Calculated properties

Compound, Case, Theory, Remark, "Segregation energy at the most favorable site relative to the corresponding bulk NiSi site, negative if segregating [eV]"
Co-for-Ni substitution at the (110) twin boundary of MnP-structure NiSi, 1.47 solute atoms per nm², DFT (PBEsol), not checked against measurements; the solute's site lies off the boundary plane, -0.03